Calculated properties

Ru3NiGeSi (Pmn21) by GGA-PBE (remark: doubtful: it includes the strain energy of another functional's geometry) => energy of mixing from Ni4GeSi and Ru4GeSi in the Pmn21 structure 35.67 meV/atom